[RPBE] bcc Nb, substitutional tungsten atom (WNb) (remark: the same calculation in PBEsol missed its lab check): defect relaxation volume = -2.6 Å^3, formation energy sensitivity to equibiaxial tensile strain in the (110) plane, ∂E_form/∂ε = 14 meV/%, ∂E_form/∂ε for [100] uniaxial loading with free lateral relaxation, tensile strain positive = 8 meV/%
[RPBE at r2SCAN's lattice] wurtzite AlN, pair made of a missing nitrogen atom and a hydrogen interstitial (v_N–Hᵢ), charge -2, Cs symmetry, local vibrational mode: the 3rd highest of 3: harmonic vibrational wavenumber = 1149 cm^-1
[transition-state theory on PBEsol] Si_1 on Mo(100) (remark: the same calculation in r2SCAN+rVV10 missed its lab check on barriers): Γ_hop per path in the second easiest direction at 25 °C = 3.6e-23 s⁻¹, Γ_hop per path in the second easiest direction at 100 °C = 4.7e-16 s⁻¹, Γ_hop per path in the second easiest direction at 250 °C = 6.1e-08 s⁻¹, Γ_hop per path in the second easiest direction at 400 °C = 0.0019 s⁻¹
[a mean-field microkinetic model on rev-vdW-DF2 (worse than guessing on published processes)] thermal ALD of CuAl on Al/Cu-terminated η2-CuAl(001) (axes b < c < a) from Cu(acac)2, then Al(N(CH3)2)3, then H2, doses: 10 Pa for 2 s then 100 Pa for 10 s then 100 Pa for 10 s, with 5 s purges, acac: acetylacetonate (remark: this model missed its lab check; growth from the precursor alone may be false; the precursor already loosens a ligand as it lands; the model has no sink for the precursor's carbon, so any that stays limits growth; saturation is unsure, as dense layers rebuild the surface; no growth of CuAl, with solid Al2O3 favoured; that may be false, as this functional puts deposition too far uphill; the co-reactant alone keeps depositing its own metal): net Al atom uptake per ALD cycle at 100 °C = 0.00 atoms/nm², net Cu atom uptake per ALD cycle at 100 °C = 0.00 atoms/nm², net Al atom uptake per ALD cycle at 200 °C = 0.00 atoms/nm², net Cu atom uptake per ALD cycle at 200 °C = 0.00 atoms/nm², net Al atom uptake per ALD cycle at 300 °C = 0.00 atoms/nm², net Cu atom uptake per ALD cycle at 300 °C = 0.079 atoms/nm²
[optB88-vdW//rev-vdW-DF2] dissociation of adsorbed HCOOH into CHOH* and O* on Ir(111) bearing 1.9 hexafluoroacetylacetonate per nm², 1.61 nm² cell, hfac: hexafluoroacetylacetonate (remark: the same calculation in rev-vdW-DF2 missed its lab check on clean surfaces' barriers; the clean surface's cell may differ in width): ΔΔE_TS (covered − clean, each vs. gas phase) = -0.02 eV
[rev-vdW-DF2] reaction Rh(cod)(Cp)* → Rh(cod)* + (Cp)* on Rh(100), cod: 1,5-cyclooctadiene (remark: this method puts whole depositions too far uphill): reaction energy E_rxn, non-interacting separate adsorbates = -2.54 eV
[binary-encounter-Bethe (BEB) theory on G0W0 levels//ωB97X-D3(BJ)] gaseous Si(iPr)F3, name: trifluoro(isopropyl)silane (remark: not checked against measurements): 100 eV total electron ionisation (EI) cross-section = 13.7 Å², 200 eV total electron ionisation (EI) cross-section = 11.6 Å², 500 eV total electron ionisation (EI) cross-section = 7.20 Å², 1000 eV total electron ionisation (EI) cross-section = 4.47 Å²
[r2SCAN+rVV10] bare Ge(100) p(2×2) surface with tilted dimers, P atom (in Cl2P; bonded to 2 Cl, and to Ge of the surface) of reacted PCl3 (split into Cl2P (on Ge) and Cl (on Ge)), coverage 0.78 per nm² (remark: other products may be lower): length of the shortest phosphorus–chlorine bond = 2.08 angstrom, longest P–Cl bond length = 2.09 angstrom, P(adsorbate)-Ge(surface) bond distance = 2.37 angstrom, height h above the top non-H atom of the adsorbate-free slab = 1.7 angstrom